Simulation summary

Q: What does r2SCAN give for Co2Cu5 (R-3m)?
A: The formation energy from the elements is 0.03 eV atom⁻¹.